First-principles data

At the r²SCAN's bands fitted to HSE06's (without spin-orbit coupling) level, pyrite-type OsTe₂ (temperature: 600, bands: hse06, doping: 21) shows a HSE06 bandgap used in the calculation (negative if the bands overlap) of 0.48 eV.